DFT-r2SCAN run on K3LiMn2Br9 (P-3m1) finished: mean combined spin moment of each Mn atom and the polarization it induces = 4.49 μ_B
DFT-r2SCAN run on PdAl6Ge2 (P-62m) finished: formation energy from the elements = -0.1 eV atom⁻¹
r²SCAN+rVV10 shifted to the HSE06 gap run on Ba3In2P4 (Pnnm) finished: calculated absorption onset energy minus bandgap = 0.29 eV, direct absorption onset at α = 10 μm⁻¹ = 2.34 eV, direct absorption coefficient at 589 nm = 6.8 per μm, theoretical maximum power conversion efficiency of a 0.5 μm thick solar cell from direct absorption = 27.4 %
DFT-r2SCAN run on Zr5TaRu6 (Immm) finished: wavelength of the reflectance dip = 490 nm, reflectance at the dip minimum = 50 %
DFT-r2SCAN run on Hf2Ta3Ru (P63/mmc) finished: average Bader volume of Hf = 15.8 Å^3, average Bader volume of Ta = 19.6 Å^3, average Bader volume of Ru = 23.1 Å^3
DFT-r2SCAN run on Y6Ag2N (P21/c) finished: elastic constant C44 = 40.7 GPa, elastic constant C55 = 32.0 GPa, elastic constant C66 = 21.9 GPa, elastic constant C15 = -0.1 GPa, elastic constant C25 = -0.5 GPa, elastic constant C35 = -0.3 GPa
r²SCAN+rVV10 run on Cd2Sn2SbP3 (C2) finished: electron effective mass m* = 0.06 mₑ
DFT-r2SCAN run on MgHfRh2 (Fm-3m) finished: ωp = 3.09 eV, vF,rms = 5.22 ×10⁵ m/s, bulk resistivity × electron mean free path = 29.0 ×10⁻¹⁶ Ω m²
r²SCAN with spin–orbit coupling run on CaCuScTeS2 (Cmcm) finished: energy separation of the spin-split valence bands = 0.00 meV, α (VB spin splitting) = 0.00 eV Å, SOC-induced conduction-band spin splitting = 0.00 meV, spin-splitting coefficient αCB = 0.00 eV Å
DFT-r2SCAN run on BiMgIrO6 (P-31c) finished: elastic shear modulus = 62.5 GPa, Young's modulus of elasticity = 160 GPa, negative ratio of transverse to axial strain = 0.28, theoretical density = 8.03 g/cm3, inverse volume compressibility = 110 GPa, elastic anisotropy (universal index) = 0.64
DFT-r2SCAN run on Ag5Au7 (C2/m) finished: ⟨q_Bader⟩(Ag) = 0.23 e, ⟨q_Bader⟩(Au) = -0.16 e
DFT-r2SCAN run on Ti2Ir2BiSb (Pm) finished: E above hull = 40 meV per atom, cohesive energy Ec = 5.49 eV atom⁻¹, theoretical density = 11.29 g/cm3, formation enthalpy with spin-orbit coupling = -0.710 eV atom⁻¹
DFT-r2SCAN run on Ta5Nb2W5 (C2/m) finished: Ta 5d electron count per atom (filled states) = 4.0, barycentre of the filled part of the Ta 5d band referenced to the Fermi energy = -2.02 eV, Nb 4d electron count per atom (filled states) = 4.4, barycentre of the filled part of the Nb 4d band referenced to the Fermi energy = -2.00 eV, W 5d electron count per atom (filled states) = 4.9, barycentre of the filled part of the W 5d band referenced to the Fermi energy = -2.17 eV
r²SCAN+rVV10 run on Ba6Pb2NF (Fm-3m) finished: R at λ = 450 nm = 37 %, R at λ = 550 nm = 40 %, R at λ = 633 nm = 42 %, R at λ = 650 nm = 41 %
DFT-r2SCAN run on Mg8Ni2Ir (C2/m) finished: density of states at the Fermi energy = 0.38 per eV per atom
r²SCAN+rVV10 run on MnMoS4 (P-6m2) finished: Mn 3d electron count per atom (filled states) = 5.4, barycentre of the filled part of the Mn 3d band referenced to the valence band edge Ev = -3.24 eV, Mo 4d electron count per atom (filled states) = 5.1, barycentre of the filled part of the Mo 4d band referenced to the valence band edge Ev = -3.63 eV, S 3p electron count per atom (filled states) = 4.4, barycentre of the filled part of the S 3p band referenced to the valence band edge Ev = -3.79 eV